## (112)-oriented scheelite-type LiBiF4 surface, F-terminated, with 2 F beneath, from the bulk band edges
hybrid DFT (HSE06) results
E_vac − E_CBM: 2.2 eV

## Ag2CdSiTe2Se2 (C2), (110) surface, ending in half a plane of Cd over Te, from the bulk band edges
r²SCAN+rVV10 results
E_vac − E_CBM: 4.4 eV

## high-pressure clinoenstatite (MgSiO3) (C2/c), (001)-oriented surface, O-terminated, with 2 O beneath, from the bulk band edges
hybrid DFT (HSE06) results
E_vac − E_CBM: 1.6 eV

## (100)-oriented C5H5CoN5O3 surface (P-1), terminated by half a plane of H, with half a plane of N, C, H, C, half a plane of C, H, C, N, O, C, half a plane of N, half a plane of H and N beneath, from the bulk band edges
r²SCAN+rVV10 results
E_vac − E_CBM: 3.9 eV

## (110)-oriented MgAlON surface (Pca21), AlN-terminated, with AlN beneath, from the bulk band edges
DFT (r2SCAN) results
E_vac − E_CBM: 2.4 eV

## (11-20)-oriented DyCo(CN)6 surface (P63/mmc), terminated by 2 C, with 2 N and DyCoC2N2 beneath, from the bulk band edges
hybrid DFT (HSE06) results
remark: 4f levels left out
E_vac − E_CBM: 1.5 eV

## (100)-oriented YWB4 surface (Pbam), terminated by B (out of YWB), with B, YW (out of YWB), B, B, B, B, YWB, B, B, YWB and B beneath, from the bulk band edges
hybrid DFT (HSE06) results
E_vac − E_CBM: 4.1 eV

## Pr2Ti2O5S2 (I4/mmm), (001) surface, ending in S over Pr, from the bulk band edges
hybrid DFT (HSE06) results
remark: 4f levels left out
E_vac − E_CBM: 4.7 eV

## La4Ga2O9 (P21/c), (011) surface, ending in 2 O (out of 3 O) over O, O, 2 Ga, 2 La, O (out of 3 O) and O, from the bulk band edges
DFT (r2SCAN) results
E_vac − E_CBM: 2.1 eV

## (11-1)-oriented SrTiO3 surface (P21/m), O-terminated, with 2 O beneath, from the bulk band edges
DFT (r2SCAN) results
E_vac − E_CBM: 1.9 eV
measured: SrTiO3 (perovskite, Pm-3m): electron affinity = 4.1 eV

## (10-1)-oriented C16H15CdClN2O2S surface (P-1), H-terminated, with H (out of CH2), S, C, half a plane of C, H, CH (out of CH2), CH and C beneath, from the bulk band edges
hybrid DFT (HSE06) results
E_vac − E_CBM: 3.4 eV

## (10-10)-oriented γ-In2Se3 surface (P61), Se-terminated, with In2Se3 beneath, from the bulk band edges
r²SCAN+rVV10 results
E_vac − E_CBM: 4.5 eV
measured: In2Se3 (α): electron affinity = 3.6 eV (nanostructure, 57 nm thick nanosheet)

## (010)-oriented Ca2Ga2O5 surface (Ima2), terminated by half a plane of O, with O beneath, from the bulk band edges
hybrid DFT (HSE06) results
E_vac − E_CBM: 3.4 eV

## (210)-oriented antiperovskite Na3OCl surface, NaCl-terminated, with Na2O beneath, from the bulk band edges
DFT (r2SCAN) results
E_vac − E_CBM: 1.7 eV

## (001)-oriented SrV3O8 surface (C2/m), terminated by half a plane of Sr, with O beneath, from the bulk band edges
hybrid DFT (HSE06) results
E_vac − E_CBM: 3.2 eV

## (10-1)-oriented BaNdInO4 surface (P21/c), O-terminated, with O and BaInO beneath, from the bulk band edges
hybrid DFT (HSE06) results
remark: 4f levels left out
E_vac − E_CBM: 1.9 eV

## (010)-oriented WMoS4 surface (Amm2), terminated by 2 S, with WMo beneath, from the bulk band edges
r²SCAN+rVV10 results
E_vac − E_CBM: 4.3 eV

## Ba3GaSb3 (Pnma), (100) surface, ending in 3 Ba (out of Ba3Sb3) over 3 Sb (out of Ba3Sb3), 2 Ga, Ba3Sb3, Ba3Sb3, 2 Ga, Ba3Sb3, Ba3Sb3 and 2 Ga, from the bulk band edges
hybrid DFT (HSE06) results
E_vac − E_CBM: 2.4 eV

## (010)-oriented LiMnPO4 surface (Cmcm), terminated by half a plane of O, with Li beneath, from the bulk band edges
hybrid DFT (HSE06) results
E_vac − E_CBM: 2.4 eV

## Cu2Nb8O21 (C2/m), (100) surface, ending in Nb over 2 O, from the bulk band edges
hybrid DFT (HSE06) results
E_vac − E_CBM: 3.4 eV

## (110)-oriented Ag2FeSnSe4 surface (Pmn21), Sn-terminated, with Se beneath, from the bulk band edges
r²SCAN+rVV10 results
E_vac − E_CBM: 5.2 eV

## (10-1)-oriented Bi2(SeO3)3 surface (P21/c), O-terminated, with O and 2 Se beneath, from the bulk band edges
hybrid DFT (HSE06) results
E_vac − E_CBM: 2.5 eV

## CoNbO4 (C2/m), (010) surface, ending in CoNbO4 over CoNbO4, from the bulk band edges
r²SCAN+U results
E_vac − E_CBM: 4.7 eV

## (100)-oriented LiN3 surface (C2/m), N-terminated, with LiN beneath, from the bulk band edges
hybrid DFT (HSE06) results
E_vac − E_CBM: 1.8 eV

## (0001)-oriented LiNO3 surface (R-3c), terminated by half a plane of Li, with NO3 beneath, from the bulk band edges
DFT (r2SCAN) results
E_vac − E_CBM: 3.0 eV

## 2H-CuScO2 (P63/mmc), (21-30) surface, ending in CuO2 over 2 Sc, from the bulk band edges
hybrid DFT (HSE06) results
E_vac − E_CBM: 1.5 eV

## (10-11)-oriented Ba6SrZr(BO3)6 surface (R-3), BO-terminated, with SrO2 beneath, from the bulk band edges
DFT (r2SCAN) results
E_vac − E_CBM: 1.4 eV

## (001)-oriented ZrO2 surface (P42/nmc), O-terminated, with Zr beneath, from the bulk band edges
hybrid DFT (HSE06) results
E_vac − E_CBM: 3.2 eV
measured: ZrO2 (phase not stated): electron affinity = 2.4 eV

## (001)-oriented Cd2SnSiAs4 surface (I-4), terminated by half a plane of As, with CdSi beneath, from the bulk band edges
hybrid DFT (HSE06) results
E_vac − E_CBM: 4.6 eV

## In2F3 (C2/m), (100) surface, ending in In over F, from the bulk band edges
DFT (r2SCAN) results
E_vac − E_CBM: 3.5 eV

## Dy2Be2GeO7 (P-421m), (201) surface, ending in 2 O over O, from the bulk band edges
DFT (r2SCAN) results
remark: 4f levels left out
E_vac − E_CBM: 1.6 eV

## (102)-oriented CdZnSe2 surface (I-42d), Se-terminated, with Cd2Zn2Se2 beneath, from the bulk band edges
hybrid DFT (HSE06) results
E_vac − E_CBM: 4.4 eV